DFT results

crystal & space group & theory & result \\
\hline
Sr$_2$IrCuN & P4/mmm & r2SCAN & magnitude of e²qQ/h at the Ir site 1101 MHz; highest ν$_{NQR}$(Ir) 551 MHz \\
CaHgSi & Cmcm & r2SCAN & magnitude of e²qQ/h at the Hg site 111 MHz; highest ν$_{NQR}$(Hg) 61.0 MHz \\